{"formula": "Zr-Pt-Pd-In compound ZrPtPdIn", "sg": "F4̄3m", "case": "neutral Zr(Pt) center, 32 atoms/cell", "xc": "HISS", "density of states N(E) averaged over approximately EF ± 0.4 eV [states/eV per atom]": 0.463}
{"formula": "ordered Hf₁.₅Ti₁.₅Al₀.₂₅In₀.₇₅", "sg": "Fmm2", "xc": "MS-PBEl", "density of states N(E) averaged over approximately EF ± 0.4 eV [states/eV per atom]": 0.951}
{"formula": "Ca2Ir2GaAl", "sg": "C2/c", "case": "Ru substituting for Ir, 1 in 8", "xc": "DFT (PBEsol)", "density of states N(E) averaged over approximately EF ± 0.4 eV [states/eV per atom]": 0.417}
{"formula": "tetragonal SFRO", "case": "K(Sr) center, site fraction 1/6", "xc": "DFT (PBEsol)", "density of states N(E) averaged over approximately EF ± 0.4 eV [states/eV per atom]": 0.288, "electron spin polarization in an energy window around EF [%]": -61.50, "total spin moment per cell [μ_B]": 10, "maximum site-projected spin moment [μ_B]": 3.549}
{"formula": "YSc2Zn", "sg": "P4/mmm", "case": "neutral Zn vacancy, 32-atom cell", "xc": "HSE06 hybrid DFT", "density of states N(E) averaged over approximately EF ± 0.4 eV [states/eV per atom]": 0.923}
{"formula": "Sr-Y-Zn-Ga compound SrYZn₂Ga₂", "sg": "C2/m", "case": "Ta(Sr) center, site fraction 1/4", "xc": "HSE12s", "density of states N(E) averaged over approximately EF ± 0.4 eV [states/eV per atom]": 0.278}
{"formula": "LaYBC₂", "sg": "I4mm", "xc": "SCAN+rVV10", "density of states N(E) averaged over approximately EF ± 0.4 eV [states/eV per atom]": 0.282}
{"formula": "Ca-Al compound Ca₅Al₄", "sg": "C2/m", "case": "neutral V(Al) center (next to 1 Al), 36 atoms/cell", "xc": "HISS", "density of states N(E) averaged over approximately EF ± 0.4 eV [states/eV per atom]": 0.498}
{"formula": "Cu₂Cr₃TaS₈ (copper chromium tantalum sulfide)", "sg": "P2/m", "xc": "DFT (PBEsol)", "remark": "not the ground state", "density of states N(E) averaged over approximately EF ± 0.4 eV [states/eV per atom]": 0.335, "electron spin polarization in an energy window around EF [%]": 31.21, "maximum site-projected spin moment [μ_B]": 2.598}
{"formula": "Ru-Sn compound RuSn₂", "sg": "I4/mcm", "case": "W(Sn) center, site fraction 1/16", "xc": "BEEF-vdW", "density of states N(E) averaged over approximately EF ± 0.4 eV [states/eV per atom]": 0.602}
{"formula": "Ti-V-Ir compound TiV₂Ir", "sg": "P4₂/mmc", "xc": "r2SCAN meta-GGA", "density of states N(E) averaged over approximately EF ± 0.4 eV [states/eV per atom]": 0.790}
{"formula": "CrTi₂Ge₂ (chromium titanium germanide)", "sg": "P4/mbm", "xc": "rev-vdW-DF2", "density of states N(E) averaged over approximately EF ± 0.4 eV [states/eV per atom]": 0.605}